With PET-MAD-S 1.6 (machine-learned potential), we obtain for Hf4C3N in Pm-3m a formation energy of -1.38 eV/atom.
With GGA-PBEsol, we obtain for NaAu2CdGe2 in Imm2 a formation energy of -0.15 eV/atom.
With GGA-PBEsol, we obtain for HfTaNbC3 in Imm2 a formation energy of -0.81 eV/atom.
With GGA-PBE, we obtain for Sn2Pb2Se3S in I4/mmm (remark: doubtful: it includes the strain energy of another functional's geometry) a formation energy of -0.47 eV/atom.
Calculations on WVO4 in Cmmm with GGA-PBE yield a formation energy of -2.13 eV/atom.
Calculations on monoclinic barium bismuth oxide in C2/m with DFT-LDA yield a formation energy of -2.13 eV/atom.
With GGA-PBE, we obtain for Cd3ZnTe4 in P-43m a formation energy of -0.45 eV/atom.
With PET-OMat-S (machine-learned potential), we obtain for zinc-blende boron monophosphide in F-43m a formation energy of -0.42 eV/atom. When it is measured, the formation enthalpy is -115.5 kJ/mol (cubic, 298 K).
With r2SCAN+rVV10, we obtain for HfTa2Ge6 in C222 (remark: doubtful: it includes the strain energy of another functional's geometry) a formation energy of -0.31 eV/atom.
Calculations on Li2CdSiGe2 in R3m with PBEsol+D3(BJ) (remark: doubtful: it includes the strain energy of another functional's geometry) yield a formation energy of -0.12 eV/atom.
With DFT-LDA, we obtain for Sc3AlIn2N6 in C2/m a formation energy of -1.31 eV/atom.
Calculations on Fe2Pt3Ni3 in P4mm with MACE-MPA-0 (machine-learned potential) yield a formation energy of -0.15 eV/atom.
With PBE+D3, we obtain for SnGeSi6C8 in Cm (remark: doubtful: it includes the strain energy of another functional's geometry) a formation energy of 0.05 eV/atom.
With PBE+D3(BJ), we obtain for ReMoS2Se2 in C2/m a formation energy of -0.56 eV/atom.
With r2SCAN+rVV10, we obtain for CuCdSn2O6 in R3 (remark: doubtful: it includes the strain energy of another functional's geometry) a formation energy of -1.52 eV/atom.
Calculations on Ba4Mg2In2SiGe3 in Fmm2 with revPBE+D3(BJ) (remark: doubtful: it includes the strain energy of another functional's geometry) yield a formation energy of -0.42 eV/atom.
With PBE+D3(BJ), we obtain for Hf2SeS3 in P-3m1 a formation energy of -1.60 eV/atom.
With GGA-PBEsol, we obtain for Ta2Nb2CN3 in P3m1 a formation energy of -1.13 eV/atom.
With DFT-LDA, we obtain for VCrB4 in Immm (remark: doubtful: it includes the strain energy of another functional's geometry) a formation energy of -0.60 eV/atom.
Calculations on CaZnSnSe4 in Aem2 with GGA-PBEsol yield a formation energy of -0.80 eV/atom.
Calculations on LaLuO3 (lanthanum lutetium oxide) in P3m1 with GGA-PBEsol (remark: doubtful: it includes the strain energy of another functional's geometry) yield a formation energy of -3.58 eV/atom.
Calculations on hexagonal germanium(IV) oxide with GGA-PBEsol yield a formation energy of -1.70 eV/atom. Measurements on it find a formation enthalpy of -540.1 kJ/mol (quartz form, 298 K).
With GGA-PBE, we obtain for Cs2LiSbIBr5 in Cm a formation energy of -1.32 eV/atom.
With DFT-LDA, we obtain for a nanosheet of HfSnS4 in C2/m (thickness 1 layer) (remark: doubtful: it includes the strain energy of another functional's geometry) a formation energy of -0.99 eV/atom.
Calculations on a nanosheet of BiInSe3 in R3m (thickness 1 layer) with DFT-LDA (remark: doubtful: it includes the strain energy of another functional's geometry) yield a formation energy of -0.37 eV/atom.
Calculations on CsRbNi2Cl6 in P-6m2 with MACE-MPA-0+D3(BJ) (machine-learned potential) yield a formation energy of -1.39 eV/atom.
With LAK, we obtain for wurtzite MgO in P63mc (remark: doubtful: it includes the strain energy of another functional's geometry) a formation energy of -2.94 eV/atom. In experiments on MgO (Fm-3m), the formation enthalpy is -601.6 kJ/mol.
Calculations on α-Pb3SO6 with rev-vdW-DF2 yield a formation energy of -1.48 eV/atom. Experimentally, it has a formation enthalpy of -334.4 kcal/mol, or -1.45 eV/atom (298 K).
Calculations on Ga4Al2Sb2PN3 in Pm with GGA-PBEsol yield a formation energy of -0.22 eV/atom.
With rSCAN, we obtain for TiCoO3 in R-3 (remark: doubtful: it includes the strain energy of another functional's geometry) a formation energy of -2.51 eV/atom. Experimentally, it has a formation enthalpy of -1207.5 kJ/mol, or -2.503 eV/atom (trigonal, 298 K).
Calculations on CdPbSSe in I-4m2 with r²SCAN yield a formation energy of -0.64 eV/atom.
With GGA-PBEsol, we obtain for Co2NiSn2S2 in C2/m a formation energy of -0.44 eV/atom.